Relaxed structures from a DFT study of N on O's site next to N on O's site in Y2O3 (Ia-3)

They can include metastable forms and reference structures, such as a clean host or a free molecule. Learned potentials proposed many of the starting structures, and made any amorphous part.

A periodic cell (N2O94Y64, charge +4), relaxed in HSE06:
160
Lattice="0 -10.5872 -10.5872 10.5872 0 10.5872 -10.5872 -10.5872 0" pbc="T T T"
O -1.622 -11.847 -9.428
O -4.167 -14.279 -9.323
O -6.574 -17.006 -8.956
Y -4.892 -15.94 -7.977
Y -2.639 -13.225 -7.979
Y -7.911 -18.556 -7.937
Y -0.35 -10.572 -7.939
O -6.629 -14.598 -6.946
O 1.262 -9.373 -6.883
O -4.181 -11.796 -6.848
O -6.456 -19.566 -6.565
O -4.118 -17.507 -6.577
O -1.212 -12.183 -6.57
O -9.057 -16.95 -6.532
O -3.657 -14.661 -6.466
O -1.617 -9.316 -6.436
Y -5.083 -13.387 -5.561
Y -0.024 -7.938 -5.624
Y -2.616 -16.265 -5.287
Y -2.651 -10.927 -5.275
Y 2.644 -10.244 -5.285
Y -7.813 -15.636 -5.248
Y -5.265 -18.558 -4.962
Y -0.012 -13.232 -4.949
O -3.671 -19.912 -4.158
O -6.877 -17.166 -4.152
O -1.623 -14.611 -4.134
O 1.599 -11.855 -4.115
O -3.701 -9.324 -4.117
O -1.162 -17.494 -4.032
O -6.426 -14.293 -4.045
O -4.124 -12.215 -4.005
O 1.156 -8.959 -4.023
O -1.177 -6.88 -4.031
O -9.308 -14.689 -3.945
O -4.024 -17.046 -3.699
O 1.26 -14.712 -3.669
O -1.279 -11.732 -3.69
O 4.028 -9.42 -3.697
Y -2.655 -18.523 -2.654
Y -0.356 -15.881 -2.652
Y 0.336 -10.578 -2.652
Y 5.641 -10.574 -2.666
Y -0.341 -5.303 -2.672
Y -5.605 -15.894 -2.614
Y -7.91 -13.236 -2.623
Y -2.622 -13.228 -2.618
Y 2.62 -13.224 -2.624
Y -4.935 -10.587 -2.615
Y 2.649 -7.952 -2.64
Y -2.642 -7.945 -2.637
O -1.276 -20.029 -1.617
O 1.256 -17.054 -1.607
O -4.029 -14.718 -1.604
O -6.569 -11.761 -1.62
O 4.028 -11.727 -1.607
O -1.266 -9.416 -1.6
O 1.284 -6.416 -1.64
O -1.164 -14.288 -1.262
O -9.423 -12.212 -1.295
O -4.125 -8.983 -1.256
O 6.452 -8.976 -1.282
O 4.137 -6.883 -1.28
O -1.142 -3.691 -1.295
O -1.616 -17.159 -1.161
O -6.908 -14.606 -1.183
O 1.151 -12.167 -1.235
O 6.938 -11.838 -1.196
O 1.612 -9.298 -1.157
O -1.588 -6.547 -1.179
O -3.685 -11.857 -1.14
O 3.634 -14.54 -0.935
Y -0.035 -18.567 -0.386
Y 5.385 -13.204 -0.418
Y -5.294 -13.23 -0.334
Y 0.001 -7.928 -0.349
Y 2.643 -16.33 -0.041
Y -2.682 -15.548 -0.011
Y -7.934 -10.937 0.016
Y 2.662 -10.882 -0.048
Y -2.622 -10.252 0.007
Y 7.951 -10.232 -0.023
Y 2.638 -5.625 0.002
Y -2.624 -4.954 -0.015
Y -0.042 -13.255 0.336
Y 5.295 -7.896 0.309
Y 0.003 -2.645 0.345
Y -5.263 -7.963 0.352
O 1.157 -17.615 1.228
O 1.469 -14.792 1.164
O 4.289 -12.098 1.225
O -1.553 -11.869 1.176
O -6.891 -9.303 1.163
O 3.705 -9.291 1.153
O -3.671 -6.571 1.157
O 6.889 -6.565 1.166
O 1.598 -4.017 1.16
O -4.145 -14.277 1.274
O -6.458 -12.185 1.272
O -1.106 -9.018 1.274
O 9.407 -8.968 1.272
O 1.17 -6.9 1.268
O -1.3 -14.753 1.606
O 1.433 -11.945 1.636
O -4.007 -9.438 1.602
O 6.573 -9.417 1.58
O 4.016 -6.45 1.604
O -1.286 -4.124 1.601
O 1.26 -1.146 1.603
Y 2.953 -13.548 1.964
Y 0.192 -16.151 2.442
Y -2.668 -13.258 2.646
Y -0.29 -10.627 2.645
Y 5.048 -10.477 2.552
Y -2.617 -7.979 2.633
Y 2.641 -7.921 2.63
Y 0.35 -5.283 2.646
Y -5.631 -10.601 2.651
Y 7.907 -7.949 2.659
Y 5.617 -5.286 2.656
Y 2.642 -2.643 2.661
O -4.004 -11.752 3.691
O 1.283 -9.436 3.709
O -1.262 -6.474 3.676
O 9.263 -6.488 3.687
O 4.012 -4.131 3.718
O -1.071 -12.289 4.018
O 6.411 -6.918 4.03
O 1.146 -3.689 4.032
O -1.571 -9.375 4.102
O 4.126 -9.146 4.066
O 1.614 -6.576 4.137
O 6.888 -4.027 4.141
O 3.695 -1.264 4.142
N 3.143 -12.19 4.162
N 2.106 -12.506 4.359
Y -0.032 -7.915 4.92
Y 5.28 -2.649 4.967
Y -2.671 -10.925 5.277
Y 7.905 -5.639 5.299
Y 2.635 -4.946 5.311
Y 2.551 -9.996 5.453
Y 5.306 -7.942 5.663
Y -0.118 -13.131 5.767
O 8.974 -4.004 6.444
O 1.64 -11.776 6.464
O 3.688 -6.57 6.466
O 1.135 -8.904 6.607
O 4.132 -3.69 6.629
O 6.464 -1.601 6.56
O -1.262 -11.733 6.911
O 6.545 -6.45 6.909
O 4.018 -9.394 6.959
Y 4.961 -5.3 7.941
Y 7.924 -2.654 7.941
Y 0.348 -10.564 8.002
Y 2.661 -7.903 7.991
O 6.567 -4.13 8.97
O 4.149 -6.883 9.331
O 1.603 -9.329 9.429

A periodic cell (N2O94Y64, charge +4), relaxed in HSE06:
160
Lattice="0 -10.5872 -10.5872 10.5872 0 10.5872 -10.5872 -10.5872 0" pbc="T T T"
O -1.621 -11.848 -9.431
O -4.15 -14.271 -9.32
O -6.579 -17.021 -8.95
Y -4.89 -15.94 -7.982
Y -2.628 -13.227 -7.976
Y -7.915 -18.567 -7.933
Y -0.348 -10.575 -7.942
O -6.625 -14.6 -7.006
O -4.161 -11.786 -6.854
O 1.263 -9.388 -6.877
O -6.456 -19.575 -6.566
O -4.116 -17.507 -6.584
O -1.198 -12.188 -6.568
O -9.067 -16.97 -6.534
O -3.66 -14.659 -6.468
O -1.618 -9.323 -6.441
Y -5.096 -13.377 -5.588
Y -0.024 -7.947 -5.623
Y -2.616 -16.263 -5.291
Y -7.812 -15.628 -5.285
Y -2.646 -10.934 -5.278
Y 2.648 -10.248 -5.279
Y -5.266 -18.554 -4.969
Y -0.007 -13.233 -4.94
O -3.669 -19.909 -4.168
O -6.883 -17.158 -4.171
O -1.617 -14.613 -4.137
O -6.43 -14.29 -4.073
O 1.617 -11.866 -4.091
O -3.698 -9.332 -4.122
O -1.161 -17.494 -4.036
O -9.308 -14.694 -3.97
O -4.128 -12.222 -4.016
O 1.156 -8.966 -4.023
O -1.174 -6.884 -4.032
O -4.025 -17.044 -3.706
O -1.275 -11.734 -3.69
O 4.029 -9.412 -3.699
O 1.267 -14.71 -3.645
Y -2.656 -18.522 -2.661
Y 5.647 -10.567 -2.675
Y -0.338 -5.301 -2.683
Y -5.614 -15.888 -2.632
Y -0.362 -15.882 -2.649
Y -7.915 -13.229 -2.65
Y -2.627 -13.231 -2.623
Y 2.603 -13.205 -2.59
Y -4.936 -10.593 -2.621
Y 0.334 -10.576 -2.644
Y -2.629 -7.958 -2.641
Y 2.647 -7.944 -2.647
O -1.272 -20.027 -1.627
O 1.257 -17.055 -1.611
O -4.038 -14.717 -1.611
O -6.572 -11.762 -1.627
O 4.037 -11.724 -1.621
O -1.268 -9.418 -1.598
O 1.281 -6.413 -1.642
O -1.172 -14.291 -1.263
O -9.424 -12.215 -1.3
O -4.132 -8.979 -1.263
O 6.453 -8.97 -1.288
O 4.135 -6.876 -1.29
O -1.148 -3.694 -1.301
O -1.619 -17.161 -1.162
O -6.916 -14.604 -1.201
O 1.136 -12.158 -1.239
O 6.964 -11.82 -1.216
O 1.613 -9.291 -1.158
O -1.591 -6.548 -1.186
O -3.689 -11.858 -1.145
O 3.531 -14.38 -0.543
Y -0.036 -18.573 -0.394
Y 5.421 -13.162 -0.398
Y -5.303 -13.233 -0.343
Y 0.002 -7.925 -0.349
Y 2.612 -16.349 -0.012
Y -2.694 -15.549 -0.013
Y -7.935 -10.942 0.011
Y 2.672 -10.875 -0.044
Y -2.626 -10.256 0.006
Y 7.957 -10.224 -0.029
Y 2.637 -5.62 -0.005
Y -2.623 -4.953 -0.017
Y -0.048 -13.265 0.345
Y -5.266 -7.961 0.35
Y 5.293 -7.889 0.302
Y 0.005 -2.647 0.341
O -3.672 -6.572 1.148
O 1.153 -17.636 1.231
O 1.391 -14.829 1.197
O 4.332 -12.039 1.224
O -1.559 -11.872 1.175
O -6.893 -9.307 1.156
O 3.703 -9.272 1.153
O 6.884 -6.563 1.168
O 1.6 -4.016 1.164
O -4.164 -14.278 1.273
O -6.463 -12.189 1.27
O -1.106 -9.023 1.27
O 9.411 -8.967 1.268
O 1.168 -6.897 1.27
O -1.335 -14.764 1.614
O 1.456 -11.97 1.586
O -4.011 -9.438 1.598
O 6.578 -9.407 1.567
O 4.011 -6.44 1.601
O -1.28 -4.128 1.597
O 1.26 -1.151 1.6
Y 3.027 -13.635 1.771
Y 0.169 -16.166 2.446
Y -2.681 -13.259 2.643
Y -5.634 -10.605 2.648
Y -0.284 -10.635 2.635
Y 5.06 -10.465 2.552
Y -2.615 -7.98 2.629
Y 2.642 -7.917 2.631
Y 0.353 -5.282 2.65
Y 7.904 -7.953 2.655
Y 5.611 -5.286 2.659
Y 2.641 -2.646 2.665
O -4.017 -11.757 3.695
O 1.283 -9.441 3.701
O -1.261 -6.476 3.673
O 9.249 -6.502 3.699
O 4.009 -4.133 3.745
O -1.084 -12.284 4.008
O 6.407 -6.923 4.025
O 1.149 -3.693 4.043
N 2.094 -12.451 4.124
N 3.165 -12.215 4.077
O -1.568 -9.378 4.091
O 4.121 -9.149 4.069
O 1.615 -6.573 4.146
O 6.878 -4.028 4.148
O 3.692 -1.27 4.147
Y -0.032 -7.919 4.917
Y 5.275 -2.649 4.981
Y -2.67 -10.926 5.267
Y 7.914 -5.64 5.287
Y 2.632 -4.948 5.327
Y 2.545 -10.018 5.449
Y 5.306 -7.966 5.646
Y -0.106 -13.123 5.747
O 8.979 -4.003 6.433
O 1.635 -11.781 6.451
O 3.707 -6.579 6.457
O 1.142 -8.904 6.601
O 6.466 -1.6 6.556
O 4.137 -3.701 6.693
O -1.259 -11.736 6.9
O 6.56 -6.464 6.895
O 4.016 -9.399 6.956
Y 5.018 -5.346 7.901
Y 7.931 -2.652 7.928
Y 0.353 -10.57 7.992
Y 2.664 -7.903 7.984
O 6.543 -4.122 8.973
O 4.148 -6.832 9.327
O 1.61 -9.328 9.42

A periodic cell (N2O94Y64, charge +3, net moment 1 μB), relaxed in HSE06:
160
Lattice="0 -10.5872 -10.5872 10.5872 0 10.5872 -10.5872 -10.5872 0" pbc="T T T"
O -1.617 -11.855 -9.432
O -4.141 -14.279 -9.312
O -6.569 -17.026 -8.964
Y -4.94 -15.902 -7.953
Y -2.651 -13.232 -7.963
Y -7.941 -18.54 -7.928
Y -0.348 -10.588 -7.938
O -6.544 -14.651 -6.871
O 1.263 -9.437 -6.895
O -4.193 -11.794 -6.835
O -6.456 -19.576 -6.567
O -4.131 -17.488 -6.567
O -1.211 -12.189 -6.569
O -3.638 -14.647 -6.453
O -1.625 -9.324 -6.452
O -8.988 -17.149 -6.44
Y 0 -7.958 -5.625
Y -5.133 -13.411 -5.539
Y -2.625 -16.253 -5.287
Y -7.931 -15.55 -5.287
Y -2.66 -10.934 -5.281
Y 2.646 -10.255 -5.293
Y -5.292 -18.549 -4.96
Y -0.008 -13.231 -4.952
O -3.666 -19.914 -4.13
O -6.892 -17.165 -4.14
O -1.614 -14.614 -4.13
O 1.6 -11.863 -4.127
O -3.701 -9.323 -4.124
O -1.15 -17.495 -4.023
O -6.415 -14.351 -3.968
O -4.125 -12.212 -3.997
O 1.159 -8.989 -4.019
O -1.165 -6.895 -4.022
O -4.011 -17.055 -3.695
O 1.268 -14.716 -3.688
O -9.336 -14.624 -3.72
O -1.276 -11.737 -3.696
O 4.031 -9.445 -3.691
Y 2.649 -7.958 -2.657
Y -2.661 -18.515 -2.647
Y -5.594 -15.94 -2.624
Y -0.343 -15.872 -2.647
Y -2.624 -13.231 -2.623
Y 2.64 -13.228 -2.639
Y -4.949 -10.591 -2.634
Y 0.343 -10.588 -2.648
Y 5.643 -10.588 -2.646
Y -2.643 -7.946 -2.636
Y -0.352 -5.313 -2.636
Y -7.874 -13.391 -2.5
O -1.285 -20.015 -1.584
O 1.271 -17.028 -1.587
O -4.009 -14.728 -1.596
O -6.578 -11.783 -1.636
O 4.031 -11.742 -1.557
O -1.273 -9.422 -1.607
O 1.276 -6.433 -1.629
O -9.425 -12.182 -1.381
O -1.151 -14.28 -1.266
O 1.16 -12.183 -1.252
O -4.146 -8.983 -1.27
O 6.461 -8.982 -1.271
O 4.13 -6.912 -1.27
O -1.152 -3.691 -1.28
O -1.604 -17.154 -1.158
O 6.914 -11.856 -1.154
O -3.693 -11.849 -1.152
O -1.603 -6.554 -1.165
O -6.862 -14.644 -1.112
O 3.698 -14.602 -1.131
O 1.604 -9.314 -1.144
Y -0.009 -7.944 -0.357
Y -0.01 -18.489 -0.306
Y -5.254 -13.23 -0.326
Y 5.299 -13.23 -0.332
Y 2.661 -16.238 0
Y -2.641 -15.542 0.004
Y -7.927 -10.925 0
Y 2.636 -10.922 0.003
Y -2.65 -10.232 -0.004
Y 7.941 -10.24 0.004
Y 2.636 -5.653 0.001
Y -2.647 -4.946 -0.001
Y -0.033 -13.226 0.332
Y 5.306 -7.907 0.314
Y -0.005 -2.642 0.333
Y -5.289 -7.946 0.353
O 1.592 -14.629 1.132
O -1.603 -11.85 1.149
O -6.902 -9.314 1.148
O 3.716 -9.299 1.14
O 1.595 -4.015 1.131
O -3.691 -6.557 1.157
O 6.901 -6.566 1.161
O 1.159 -17.481 1.28
O -4.133 -14.28 1.272
O -6.451 -12.184 1.256
O -1.154 -8.981 1.263
O 9.423 -8.981 1.276
O 1.153 -6.885 1.256
O 4.137 -12.178 1.386
O -1.269 -14.722 1.607
O 1.287 -11.777 1.643
O -4.025 -9.424 1.602
O 6.58 -9.428 1.594
O 4.023 -6.442 1.591
O -1.274 -4.11 1.6
O 1.264 -1.155 1.56
Y 2.591 -13.376 2.511
Y 5.036 -10.502 2.547
Y 0.316 -15.922 2.643
Y -2.669 -13.231 2.628
Y -5.639 -10.587 2.649
Y -0.357 -10.589 2.626
Y -2.657 -7.946 2.63
Y 2.632 -7.889 2.566
Y 0.342 -5.268 2.639
Y 5.637 -5.285 2.649
Y 2.654 -2.643 2.639
Y 7.959 -7.925 2.651
O 1.259 -9.374 3.649
O -4.017 -11.736 3.698
O -1.265 -6.451 3.678
O 9.311 -6.458 3.696
O 4.026 -4.13 3.689
O 1.158 -14.295 3.992
O -1.167 -12.209 4.001
O 4.164 -9.016 3.996
O 6.443 -6.909 4.023
O 1.154 -3.684 4.013
O -1.603 -9.321 4.119
O 1.619 -6.581 4.132
O 6.906 -4.026 4.132
O 3.692 -1.276 4.128
N 3.176 -12.124 4.913
Y -0.062 -7.9 4.912
Y 5.3 -2.644 4.953
Y -2.635 -10.931 5.281
Y 2.627 -9.797 5.28
Y 7.916 -5.666 5.286
Y 2.645 -4.938 5.293
Y -0.162 -13.393 5.554
Y 5.342 -7.904 5.672
N 2.475 -12.136 5.847
O 8.94 -4.049 6.44
O 3.672 -6.577 6.456
O 1.112 -9.019 6.59
O 4.139 -3.682 6.574
O 6.507 -1.601 6.57
O -1.091 -11.788 6.837
O 4.014 -9.377 6.922
O 6.554 -6.452 6.907
Y 4.949 -5.269 7.946
Y 2.658 -7.891 8.015
Y 7.941 -2.644 7.966
Y 0.26 -10.499 8.054
O 6.568 -4.108 8.983
O 4.136 -6.886 9.328
O 1.58 -9.296 9.453

A periodic cell (N2O94Y64, charge +2, net moment 2 μB), relaxed in HSE06:
160
Lattice="0 -10.5872 -10.5872 10.5872 0 10.5872 -10.5872 -10.5872 0" pbc="T T T"
O -1.619 -11.855 -9.432
O -4.141 -14.278 -9.31
O -6.566 -17.038 -8.969
Y -7.941 -18.545 -7.934
Y -4.948 -15.894 -7.944
Y -2.662 -13.233 -7.95
Y -0.353 -10.591 -7.942
O -6.559 -14.692 -6.89
O -4.172 -11.773 -6.852
O 1.262 -9.449 -6.898
O -6.452 -19.58 -6.569
O -4.131 -17.487 -6.564
O -1.207 -12.19 -6.568
O -1.626 -9.328 -6.458
O -8.986 -17.177 -6.446
O -3.677 -14.623 -6.439
Y -5.227 -13.344 -5.559
Y -0.002 -7.962 -5.629
Y -2.638 -16.237 -5.29
Y -7.941 -15.562 -5.294
Y -2.667 -10.936 -5.285
Y 2.647 -10.254 -5.294
Y -5.292 -18.549 -4.958
Y -0.008 -13.227 -4.95
O -3.668 -19.915 -4.129
O -6.895 -17.177 -4.141
O -1.609 -14.61 -4.132
O 1.601 -11.861 -4.127
O -3.696 -9.316 -4.129
O -1.15 -17.489 -4.022
O -6.409 -14.363 -3.988
O -4.136 -12.206 -4.005
O 1.158 -8.992 -4.019
O -1.163 -6.899 -4.023
O -4.012 -17.056 -3.694
O -9.322 -14.692 -3.697
O 1.269 -14.712 -3.687
O -1.279 -11.737 -3.696
O 4.031 -9.449 -3.69
Y -2.658 -18.514 -2.652
Y 2.647 -7.958 -2.653
Y -5.607 -15.931 -2.634
Y -0.345 -15.868 -2.647
Y -7.869 -13.332 -2.594
Y -2.636 -13.231 -2.634
Y 2.642 -13.226 -2.636
Y -4.948 -10.582 -2.639
Y 0.343 -10.589 -2.644
Y 5.646 -10.591 -2.645
Y -2.641 -7.942 -2.637
Y -0.346 -5.307 -2.644
O -1.278 -20.014 -1.591
O 1.271 -17.021 -1.588
O -4.017 -14.727 -1.601
O -6.567 -11.765 -1.629
O 4.032 -11.74 -1.554
O -1.271 -9.423 -1.604
O 1.272 -6.451 -1.618
O -9.424 -12.18 -1.393
O -1.157 -14.275 -1.269
O 1.16 -12.187 -1.255
O -4.14 -8.98 -1.269
O 6.46 -8.979 -1.272
O 4.127 -6.907 -1.271
O -1.153 -3.691 -1.277
O -1.605 -17.151 -1.159
O -6.885 -14.622 -1.151
O -3.692 -11.85 -1.155
O 6.913 -11.855 -1.155
O -1.605 -6.557 -1.159
O 3.699 -14.598 -1.135
O 1.603 -9.321 -1.144
Y -0.005 -7.942 -0.351
Y -0.006 -18.494 -0.317
Y -5.27 -13.231 -0.34
Y 5.297 -13.228 -0.326
Y 2.659 -16.226 0.01
Y -2.647 -15.536 0
Y -7.927 -10.928 -0.013
Y 2.634 -10.928 0.013
Y -2.647 -10.235 0
Y 7.94 -10.238 0
Y 2.634 -5.639 -0.01
Y -2.647 -4.944 0
Y -0.024 -13.231 0.34
Y 5.3 -7.906 0.317
Y -0.004 -2.64 0.326
Y -5.289 -7.942 0.351
O -6.897 -9.321 1.144
O 3.708 -9.294 1.142
O 1.594 -4.011 1.135
O 1.591 -14.622 1.152
O -1.602 -11.85 1.155
O -3.689 -6.557 1.159
O 6.898 -6.564 1.159
O 1.167 -17.494 1.27
O -4.137 -14.274 1.269
O -6.454 -12.187 1.255
O -1.154 -8.98 1.269
O 9.421 -8.979 1.272
O 1.157 -6.881 1.262
O 4.13 -12.179 1.393
O -1.277 -14.727 1.601
O 1.273 -11.765 1.629
O -4.022 -9.423 1.604
O 6.572 -9.427 1.591
O 4.023 -6.434 1.588
O -1.275 -4.107 1.602
O 1.262 -1.153 1.554
Y 0.313 -15.931 2.634
Y 2.575 -13.332 2.594
Y -2.658 -13.231 2.634
Y -5.636 -10.589 2.644
Y -0.346 -10.582 2.639
Y 5.022 -10.502 2.559
Y -2.653 -7.942 2.637
Y 2.636 -7.89 2.592
Y 0.342 -5.266 2.641
Y 5.638 -5.281 2.647
Y 2.651 -2.638 2.636
Y 7.951 -7.926 2.652
O -4.015 -11.737 3.696
O 1.268 -9.361 3.66
O 9.306 -6.469 3.694
O -1.267 -6.444 3.683
O 4.025 -4.124 3.687
O 1.116 -14.364 3.988
O -1.157 -12.206 4.005
O 4.163 -9.022 4.004
O 6.443 -6.902 4.022
O 1.154 -3.673 4.014
O -1.598 -9.316 4.129
O 1.615 -6.557 4.131
O 6.903 -4.023 4.132
O 3.692 -1.274 4.127
N 3.07 -12.186 4.823
Y -0.038 -7.903 4.921
Y 5.301 -2.64 4.95
Y -2.627 -10.936 5.285
Y 2.647 -9.919 5.294
Y 7.932 -5.65 5.291
Y 2.646 -4.928 5.294
Y -0.067 -13.343 5.559
Y 5.331 -7.903 5.667
N 2.223 -12.185 5.764
O 8.97 -4.035 6.439
O 3.678 -6.557 6.456
O 1.131 -9.021 6.583
O 4.14 -3.673 6.573
O 6.501 -1.603 6.568
O -1.123 -11.772 6.853
O 4.026 -9.361 6.927
O 6.56 -6.444 6.904
Y 4.951 -5.266 7.946
Y 7.955 -2.646 7.95
Y 0.271 -10.502 8.028
Y 2.658 -7.89 7.995
O 6.568 -4.107 8.985
O 4.137 -6.881 9.326
O 1.585 -9.294 9.445

A periodic cell (N2O94Y64, charge +4), relaxed in DD-r2SCAN (26.7% exact exchange):
160
Lattice="0 -10.5661 -10.5661 10.5661 0 10.5661 -10.5661 -10.5661 0" pbc="T T T"
O -1.619 -11.824 -9.412
O -4.149 -14.241 -9.302
O -6.567 -16.98 -8.932
Y -4.879 -15.908 -7.964
Y -2.625 -13.2 -7.958
Y -7.901 -18.528 -7.917
Y -0.345 -10.554 -7.925
O -6.607 -14.569 -6.989
O 1.261 -9.369 -6.864
O -4.155 -11.764 -6.84
O -6.442 -19.534 -6.553
O -4.105 -17.473 -6.571
O -1.196 -12.164 -6.554
O -9.047 -16.938 -6.523
O -3.652 -14.63 -6.457
O -1.615 -9.305 -6.428
Y -5.088 -13.351 -5.574
Y -0.023 -7.931 -5.609
Y -2.609 -16.229 -5.282
Y -7.795 -15.6 -5.279
Y -2.641 -10.909 -5.267
Y 2.643 -10.23 -5.269
Y -5.254 -18.518 -4.961
Y -0.005 -13.205 -4.932
O -3.658 -19.87 -4.161
O -6.867 -17.125 -4.163
O -1.614 -14.583 -4.13
O -6.419 -14.262 -4.066
O 1.615 -11.841 -4.083
O -3.69 -9.311 -4.114
O -1.156 -17.46 -4.029
O -9.286 -14.667 -3.959
O -4.12 -12.196 -4.007
O 1.156 -8.947 -4.015
O -1.17 -6.87 -4.023
O -4.016 -17.01 -3.7
O -1.272 -11.71 -3.682
O 4.024 -9.394 -3.693
O 1.265 -14.681 -3.637
Y -2.648 -18.486 -2.657
Y 5.637 -10.546 -2.672
Y -0.332 -5.29 -2.678
Y -5.6 -15.858 -2.627
Y -0.36 -15.851 -2.645
Y -7.9 -13.206 -2.645
Y -2.621 -13.204 -2.617
Y 2.602 -13.183 -2.583
Y -4.927 -10.571 -2.615
Y 0.334 -10.555 -2.638
Y -2.624 -7.94 -2.635
Y 2.645 -7.929 -2.642
O -1.269 -19.989 -1.626
O 1.252 -17.023 -1.61
O -4.028 -14.687 -1.61
O -6.558 -11.739 -1.625
O 4.032 -11.701 -1.617
O -1.264 -9.398 -1.595
O 1.281 -6.401 -1.639
O -1.168 -14.263 -1.261
O -9.405 -12.192 -1.299
O -4.122 -8.96 -1.26
O 6.441 -8.952 -1.286
O 4.129 -6.864 -1.287
O -1.142 -3.685 -1.299
O -1.615 -17.127 -1.159
O -6.901 -14.577 -1.198
O 1.137 -12.135 -1.234
O 6.954 -11.795 -1.217
O 1.612 -9.274 -1.156
O -1.586 -6.533 -1.183
O -3.68 -11.834 -1.142
O 3.531 -14.359 -0.568
Y -0.036 -18.538 -0.393
Y 5.415 -13.133 -0.403
Y -5.292 -13.207 -0.342
Y 0.005 -7.908 -0.347
Y 2.605 -16.32 -0.016
Y -2.687 -15.519 -0.015
Y -7.918 -10.918 0.009
Y 2.668 -10.852 -0.041
Y -2.619 -10.236 0.005
Y 7.942 -10.205 -0.028
Y 2.634 -5.608 -0.004
Y -2.617 -4.945 -0.018
Y -0.043 -13.24 0.342
Y -5.255 -7.944 0.348
Y 5.285 -7.875 0.301
Y 0.005 -2.641 0.339
O -3.662 -6.558 1.146
O 1.152 -17.601 1.227
O 1.394 -14.802 1.189
O 4.324 -12.017 1.217
O -1.554 -11.848 1.171
O -6.878 -9.287 1.153
O 3.695 -9.255 1.153
O 6.873 -6.55 1.167
O 1.598 -4.008 1.161
O -4.153 -14.249 1.268
O -6.449 -12.165 1.267
O -1.101 -9.005 1.266
O 9.393 -8.947 1.266
O 1.167 -6.884 1.268
O -1.33 -14.733 1.609
O 1.458 -11.952 1.588
O -4.002 -9.419 1.596
O 6.565 -9.39 1.564
O 4.007 -6.428 1.598
O -1.278 -4.119 1.594
O 1.258 -1.148 1.597
Y 3.032 -13.617 1.764
Y 0.166 -16.132 2.44
Y 5.048 -10.447 2.549
Y -2.674 -13.23 2.635
Y -5.62 -10.583 2.642
Y -0.275 -10.616 2.624
Y -2.607 -7.965 2.622
Y 2.64 -7.901 2.628
Y 0.351 -5.272 2.644
Y 7.888 -7.938 2.651
Y 5.6 -5.275 2.654
Y 2.637 -2.641 2.659
O -4.007 -11.733 3.686
O 1.287 -9.426 3.693
O -1.257 -6.463 3.665
O 9.232 -6.489 3.693
O 4.003 -4.125 3.735
O -1.074 -12.261 3.995
N 3.148 -12.157 4.04
O 6.395 -6.907 4.019
O 1.148 -3.685 4.035
N 2.103 -12.453 4.121
O -1.56 -9.361 4.081
O 4.115 -9.125 4.062
O 1.613 -6.561 4.139
O 6.868 -4.018 4.138
O 3.686 -1.267 4.138
Y -0.029 -7.906 4.909
Y 5.267 -2.644 4.972
Y -2.658 -10.904 5.254
Y 7.898 -5.627 5.278
Y 2.628 -4.938 5.317
Y 2.545 -10.002 5.437
Y 5.297 -7.946 5.636
Y -0.098 -13.102 5.729
O 1.637 -11.763 6.434
O 3.698 -6.564 6.447
O 8.966 -3.996 6.418
O 6.457 -1.597 6.541
O 1.14 -8.89 6.587
O 4.13 -3.691 6.676
O -1.251 -11.714 6.881
O 4.01 -9.381 6.942
O 6.546 -6.449 6.885
Y 5.004 -5.329 7.894
Y 7.921 -2.646 7.909
Y 0.351 -10.551 7.973
Y 2.658 -7.89 7.967
O 6.535 -4.113 8.953
O 4.139 -6.825 9.31
O 1.608 -9.311 9.401
